Computed values

With r2SCAN, we obtain for Pt7Ti (I4/mmm, tetragonal) a D(E) averaged from about 0.2 eV below to about 0.2 eV above EF of 0.887 states/eV per atom.
With LDA, we obtain for Al3Zr2 (Fdd2, orthorhombic) a D(E) averaged from about 0.2 eV below to about 0.2 eV above EF of 0.592 states/eV per atom.
With PBEsol, we obtain for V2NbTiN4 (P4/mmm, tetragonal) (at the lattice parameters of ZrNbV2N4) a D(E) averaged from about 0.2 eV below to about 0.2 eV above EF of 0.777 states/eV per atom, a spin polarisation of the electronic states near the Fermi level of 15.97 % and a highest spin magnetic moment among all atomic sites of 0.360 μB.
Calculations on SnFeCa (P4/nmm, tetragonal) with LDA (remark: doubtful: it relaxed to a cell whose proportions differ from the given one's by over 8%) yield a D(E) averaged from about 0.2 eV below to about 0.2 eV above EF of 0.820 states/eV per atom and a highest spin magnetic moment among all atomic sites of 0.000 μB.